Computed values

1. a-InGaZnO4 (cooling rate 3 K/ps), Ga atom (bonded to 4 O; 3.85 Å from the defect) at an O vacancy (charge +2; the missing O was bonded to 1 In, 1 Ga and 2 Zn; nearest metals Zn at 2.1 Å, In at 2.2 Å, Zn at 2.3 Å, Ga at 2.6 Å and Ga at 3.6 Å): LAK on r²SCAN geometries (remark: such values missed their lab check; a learned potential made the glass; includes a lasting rearrangement of the glass) quadrupole coupling C_Q of ⁷¹Ga -10.6 MHz